Computed values

Crystal	Method	Remark	Energy relative to the bcc structure [meV/atom]
face-centered cubic Mo	LDA (VWN)	doubtful: it includes the strain energy of another functional's geometry	441.6